Calculated properties

r2SCAN+rVV10//rev-vdW-DF2 run on reaction Rh(acac)(cod)* → Rh(cyclo[CH2CH2CHCHCH2CHCHCH])(acac)* + H* on Rh(111) precovered with 4.5 C2H5 per nm², 1.57 nm² cell, acac: acetylacetonate, cod: 1,5-cyclooctadiene (remark: the same calculation in rev-vdW-DF2 missed its lab check on clean surfaces' barriers; the slab's lower magnetic state isn't used; it binds differently on the clean surface) finished: transition-state energy relative to that on the clean surface, both referenced to the gas phase = 2.43 eV
r2SCAN+rVV10//rev-vdW-DF2 run on reaction Si2Cl6* → 2 SiCl3* on Co/Si-terminated CoSi(100) precovered with 2.6 acac per nm², 1.56 nm² cell, acac: acetylacetonate (remark: the same calculation in rev-vdW-DF2 missed its lab check on clean surfaces' barriers; a lower path, on which other bonds change too, may exist; the slab's lower magnetic state isn't used; it binds differently on the clean surface; the clean surface's cell may differ in width) finished: transition-state energy relative to that on the clean surface, both referenced to the gas phase = 3.38 eV
RPBE//rev-vdW-DF2 run on the reaction Ir(MeCp)(chd)* → Ir(cyclo[CH2CHCHCHCHCH])(MeCp)* + H* on Ir(111) precovered with 5.6 CO per nm², 1.61 nm² cell, chd: 1,3-cyclohexadiene (remark: it binds differently on the clean surface) finished: transition-state energy relative to that on the clean surface, both referenced to the gas phase = 0.20 eV
optB88-vdW//rev-vdW-DF2 run on the reaction SiCl4* → SiCl3* + Cl* on Si-terminated Mo3Si(110) precovered with 8.9 Si per nm², 1.35 nm² cell (remark: the same calculation in rev-vdW-DF2 missed its lab check on clean surfaces' barriers; the clean surface's value is doubtful; it binds differently on the clean surface) finished: transition-state energy relative to that on the clean surface, both referenced to the gas phase = 0.72 eV
r2SCAN+rVV10//rev-vdW-DF2 run on the reaction SiH3N(CH3)2* → SiH2N(CH3)2* + H* on Ni-terminated δ-Ni2Si(100) (axes b < a < c) precovered with 13.4 Si per nm², 1.05 nm² cell (remark: the same calculation in rev-vdW-DF2 missed its lab check on clean surfaces' barriers; the surface itself rearranges; it binds differently on the clean surface) finished: transition-state energy relative to that on the clean surface, both referenced to the gas phase = 1.67 eV
rev-vdW-DF2 run on the reaction HCOOH* → HCOO* + H* on Ru(10-15) precovered with 1.8 (Cp) per nm², 1.69 nm² cell (remark: this method missed its lab check on clean surfaces' barriers; the clean surface's cell may differ in width) finished: transition-state energy relative to that on the clean surface, both referenced to the gas phase = -0.02 eV
optB88-vdW//rev-vdW-DF2 run on HCOOH* decomposition to CHOH* + O* over Mo(110) in the presence of coadsorbed ethylcyclopentadienyl (EtCp) at 2.3 nm⁻², 1.75 nm² cell (remark: the same calculation in rev-vdW-DF2 missed its lab check on clean surfaces' barriers; the clean surface's cell may differ in width) finished: transition-state energy relative to that on the clean surface, both referenced to the gas phase = 0.41 eV
rev-vdW-DF2 run on the reaction Si2H6* → 2 SiH3* on Si-terminated IrSi(011) (axes b < a < c) precovered with 4.4 PF3 per nm², 1.57 nm² cell (remark: this method missed its lab check on clean surfaces' barriers; only an estimate, as no saddle converged; it binds differently on the clean surface; the clean surface's value is doubtful; further bonds break past the saddle) finished: transition-state energy relative to that on the clean surface, both referenced to the gas phase = 0.87 eV
optB88-vdW//rev-vdW-DF2 run on decomposition of adsorbed SiH3Cl to adsorbed SiH3 and adsorbed Cl on silicon-terminated NbSi2(10-12) with 13.7 preadsorbed silicon atoms per square nanometer, 1.53 nm² cell (remark: the same calculation in rev-vdW-DF2 missed its lab check on clean surfaces' barriers; the layer has a lower arrangement that the search missed; it binds differently on the clean surface) finished: transition-state energy relative to that on the clean surface, both referenced to the gas phase = 0.72 eV
r2SCAN+rVV10//rev-vdW-DF2 run on dissociation of adsorbed SiH3N(CH3)2 into adsorbed SiH2N(CH3)2 and H on the F-covered, Si-terminated TaSi2(10-12) surface (15.7 F nm⁻²), 1.53 nm² cell (remark: the same calculation in rev-vdW-DF2 missed its lab check on clean surfaces' barriers; the layer has a lower arrangement that the search missed; the barrier may be too high, as the path starts above the reactants' lowest state; the surface itself rearranges; counts from the reactant's rearranged layer; the top may be too high, as its layer is in a higher form than the reactant's; the search may have missed a lower arrangement of the layer; may include a further rebuilding of the surface; it binds differently on the clean surface) finished: transition-state energy relative to that on the clean surface, both referenced to the gas phase = 1.79 eV
rev-vdW-DF2 run on reaction Ru(acac)2(CO)2* → Ru(acac)2(CO)* + CO* on Al-terminated RuAl(100) precovered with 1.9 acac per nm², 1.61 nm² cell, acac: acetylacetonate (remark: this method missed its lab check on clean surfaces' barriers) finished: transition-state energy relative to that on the clean surface, both referenced to the gas phase = -0.43 eV
optB88-vdW//rev-vdW-DF2 run on reaction Ni(CH2CHCH2)(Cp)* → Ni(Cp)* + CH2CHCH2* on Ni/Si-terminated NiSi(111) precovered with 4.3 I per nm², 1.16 nm² cell (remark: the same calculation in rev-vdW-DF2 missed its lab check on clean surfaces' barriers; the layer rearranges into a higher form than its reference, and a lower one may exist; the clean surface was searched harder than the layer; it binds differently on the clean surface) finished: transition-state energy relative to that on the clean surface, both referenced to the gas phase = 1.61 eV
r2SCAN+rVV10//rev-vdW-DF2 run on reaction Ni(CH2CHCH2)(Cp)* → Ni(CH2CHCH2)* + (Cp)* on Al/Ni-terminated NiAl(110) precovered with 12.8 Al per nm², 0.94 nm² cell (remark: the same calculation in rev-vdW-DF2 missed its lab check on clean surfaces' barriers; the barrier may be far too high, as the path may not begin at the reactant's lowest pose; the saddle has no imaginary mode on a rigid slab; DFT didn't follow the whole path; it binds differently on the clean surface; the clean surface's value is doubtful) finished: transition-state energy relative to that on the clean surface, both referenced to the gas phase = -1.46 eV
RPBE//rev-vdW-DF2 run on elementary step SiH2I2* → H* + SiHI2* on an Si-terminated MnP-type RhSi(011) slab (lattice setting b < a < c) carrying 12.6 preadsorbed Si per nm², 1.58 nm² cell (remark: the search may have missed a lower arrangement of the layer; it binds differently on the clean surface; the clean surface's value is doubtful) finished: transition-state energy relative to that on the clean surface, both referenced to the gas phase = 0.54 eV
rev-vdW-DF2 run on reaction Si2H6* → SiH3SiH2* + H* on Si-terminated PtSi(011) (axes b < a < c) precovered with 3.8 CH2CHCH2 per nm², 1.58 nm² cell (remark: this method missed its lab check on clean surfaces' barriers; the saddle has no imaginary mode on a rigid slab; the barrier may be too low, as DFT didn't follow the whole path; it binds differently on the clean surface) finished: transition-state energy relative to that on the clean surface, both referenced to the gas phase = 0.29 eV
rev-vdW-DF2 run on elementary step AlI3* → AlI2* + I* on IrAl(110) (Al/Ir termination, Cl precoverage 7.8 nm⁻²), 1.02 nm² cell (remark: this method missed its lab check on clean surfaces' barriers; the barrier may be too high, as the path starts above the reactants' lowest state; the saddle is mainly another motion than the bond's breaking; it binds differently on the clean surface) finished: transition-state energy relative to that on the clean surface, both referenced to the gas phase = 2.98 eV
optB88-vdW//rev-vdW-DF2 run on surface reaction of adsorbed Si3H8 with adsorbed F, giving adsorbed SiH3SiH2SiH2 and HF, on Si-terminated tetragonal WSi2(112) carrying 14.5 pre-adsorbed F per nm², 1.24 nm² cell (remark: the same calculation in rev-vdW-DF2 missed its lab check on clean surfaces' barriers; the layer has a lower arrangement that the search missed; the surface itself rearranges; the layer rearranges into a lower form than its reference; may include a further rebuilding of the surface) finished: transition-state energy relative to that on the clean surface, both referenced to the gas phase = 1.38 eV
rev-vdW-DF2 run on the reaction Co(CO)* → Co* + CO* on Si-terminated CoSi2(111) precovered with 16.1 Si per nm², 1.12 nm² cell (remark: this method missed its lab check on clean surfaces' barriers; the saddle has no imaginary mode on a rigid slab; the top lies below the separated reactants or products) finished: transition-state energy relative to that on the clean surface, both referenced to the gas phase = 0.89 eV
RPBE//rev-vdW-DF2 run on the reaction AlH3(N(CH3)3)* → AlH2(N(CH3)3)* + H* on Al-terminated Al3Ta(110) precovered with 17.2 Al per nm², 1.4 nm² cell (remark: the clean surface's value is doubtful) finished: transition-state energy relative to that on the clean surface, both referenced to the gas phase = 0.98 eV
RPBE//rev-vdW-DF2 run on the reaction Sc(Me-amd)3* → Sc(CH3NC(CH3)NCH2)(Me-amd)2* + H* on Al/Sc-terminated Al3Sc(111) precovered with 10.3 Sc per nm², 2.03 nm² cell, Me-amd: N,N'-dimethylacetamidinate (remark: the barrier may be too high, as the path starts above the reactants' lowest state; the surface itself rearranges; it binds differently on the clean surface) finished: transition-state energy relative to that on the clean surface, both referenced to the gas phase = -3.19 eV
r2SCAN+rVV10//rev-vdW-DF2 run on reaction Si3H8* → SiH3SiHSiH3* + H* on Si-terminated tetragonal MoSi2(112) precovered with 3.6 (Cp) per nm², 1.65 nm² cell (remark: the same calculation in rev-vdW-DF2 missed its lab check on clean surfaces' barriers; the barrier may be too high, as the path starts above the reactants' lowest state; the layer rearranges into a higher form than its reference, and a lower one may exist; the search may have missed a lower arrangement of the layer; the clean surface's cell may differ in width) finished: transition-state energy relative to that on the clean surface, both referenced to the gas phase = 1.09 eV